* 4H-carborundum (P6₃mc, no. 186), fluorine–fluorine defect pair (Fᵢ–F_C), on the quasi-cubic site of C, net spin 0 μB at charge +2 and 1 μB at charge +1: r²SCAN (remark: such energies were too low in their lab check) vertical luminescence energy for conduction-band electron capture, initial defect charge +2 0.61 eV, vertical absorption energy for exciting an electron from the defect at charge +1 to the conduction band 0.94 eV, vertical emission energy for radiative hole capture at charge state +1 1.67 eV, vertical hole photoionization energy of the defect in charge state +2 1.99 eV